Simulation summary

| crystal | functional | remark | barrier height for holes going from the film to the substrate [eV] | barrier height for electrons going from the substrate to the film [eV] |
|---|---|---|---|---|
| InP(110)/LuN(100) heterojunction | r²SCAN+rVV10 with HSE06 band edges | - | -0.442 | -0.124 |
| MgBr$_2$(0001)/GaAs(100) heterojunction, fit 4 | r²SCAN+rVV10 with HSE06 band edges | - | -3.25 | 0.900 |
| P-3m1 BaMg2As2(0001) on R3m BaTiO3(11-20) | r²SCAN+rVV10 with HSE06 band edges | - | 3.24 | 1.15 |
| CaIn$_2$P$_2$(0001)/CaS(100) heterojunction | r²SCAN+rVV10 with HSE06 band edges | - | 2.45 | 0.197 |
| BaF$_2$(110)/ZnGa$_2$O$_4$(110) heterojunction | r²SCAN+rVV10 with HSE06 band edges | - | -1.68 | 2.74 |
| ZrSiO$_4$(100)/trigonal La$_2$O$_3$(0001) heterojunction | r²SCAN+rVV10 with HSE06 band edges | - | -1.04 | 0.179 |
| PbTe(100)/hexagonal MoS$_2$(0001) heterojunction | r²SCAN+rVV10 with HSE06 band edges | - | 0.829 | -0.232 |
| I-42d CuInS2(110) on Pnma La2TiO5(100), fit 2 | r²SCAN+rVV10 with HSE06 band edges | - | 2.22 | -1.68 |
| I213 Hg3S2Cl2(100) on P42/mnm TiO2(100) | r²SCAN+rVV10 with HSE06 band edges | - | 0.411 | 0.113 |
| Cu$_3$NbSe$_4$(110)/CuInS$_2$(110) heterojunction | r²SCAN+rVV10 with HSE06 band edges | - | 0.242 | 1.20 |
| LaGaO$_3$(001)/CuGaSe$_2$(110) heterojunction, fit 2 | r²SCAN+rVV10 with HSE06 band edges | - | -3.12 | 1.02 |
| Sc$_2$Se$_3$(001)/CaF$_2$(110) heterojunction | r²SCAN+rVV10 with HSE06 band edges | - | 5.20 | -3.04 |
| GeSe(100)/InS(010) heterojunction | r²SCAN+rVV10 with HSE06 band edges | - | -0.585 | -1.14 |
| Nd$_2$O$_3$(0001)/Bi$_2$Te$_3$(0001) heterojunction | r²SCAN+rVV10 with HSE06 band edges | 4f levels left out | -1.46 | 3.55 |
| R-3c GaF3(01-12) on P63mc ZnO(10-10) | r²SCAN+rVV10 with HSE06 band edges | - | -4.40 | 0.840 |
| ZnAl$_2$O$_4$(110)/SiGe(110) heterojunction | r²SCAN+rVV10 with HSE06 band edges | - | -3.99 | 1.04 |
| LiZnN(110)/Ca$_3$PN(110) heterojunction | r²SCAN+rVV10 with HSE06 band edges | - | 0.874 | 1.15 |
| P-4m2 Si3Ge(112) [diamond structure (110)] on I41/amd HfSiO4(101) | r²SCAN+rVV10 with HSE06 band edges | - | 3.14 | -3.32 |
| KMgF$_3$(110)/monoclinic Ga$_2$O$_3$(100) heterojunction | r²SCAN+rVV10 with HSE06 band edges | - | -3.50 | 2.13 |
| BeO(11$\bar{2}$0)/NdPdBi(110) heterojunction | r²SCAN+rVV10 with HSE06 band edges | 4f levels left out | -5.48 | 3.90 |
| SrZnF$_4$(112)/YF$_3$(101) heterojunction | r²SCAN+rVV10 with HSE06 band edges | - | 0.466 | -2.19 |
| F-43m BeTe(110) on R-3c AlF3(10-14) | r²SCAN+rVV10 with HSE06 band edges | - | 7.52 | -0.843 |
| AlInP$_2$(100) [zincblende (110)]/Ba$_2$ZrO$_4$(001) heterojunction | r²SCAN+rVV10 with HSE06 band edges | - | 1.36 | -1.06 |
| MgB$_4$(001)/rhombohedral MoS$_2$(0001) heterojunction, fit 2 | r²SCAN+rVV10 with HSE06 band edges | - | 1.36 | 0.620 |
| SiO$_2$(101) [P4$_1$2$_1$2]/B(10$\bar{1}$1) heterojunction | r²SCAN+rVV10 with HSE06 band edges | - | -6.06 | -0.559 |
| BeO(10$\bar{1}$0)/SrO(100) heterojunction | r²SCAN+rVV10 with HSE06 band edges | - | -1.36 | 3.46 |
| Ba$_3$W$_2$O$_9$(01$\bar{1}$2)/Ta$_3$N$_5$(001) heterojunction | r²SCAN+rVV10 with HSE06 band edges | - | -2.40 | 0.289 |
| CuAlSe$_2$(110)/CuInS$_2$(110) heterojunction, fit 2 | r²SCAN+rVV10 with HSE06 band edges | - | -0.00550 | 1.12 |
| SrBi$_2$Ta$_2$O$_9$(100)/FeP$_2$(101) heterojunction | r²SCAN+rVV10 with HSE06 band edges | - | -1.97 | 0.149 |
| Si$_3$Ge(112) [diamond structure (110)]/AlSb(110) heterojunction | r²SCAN+rVV10 with HSE06 band edges | - | 0.511 | -0.218 |
| Ba$_2$SnO$_4$(001)/Ge(100) heterojunction | r²SCAN+rVV10 with HSE06 band edges | - | -4.00 | -0.245 |
| SrCu$_2$O$_2$(100)/TaON(100) heterojunction | r²SCAN+rVV10 with HSE06 band edges | - | 1.85 | 1.87 |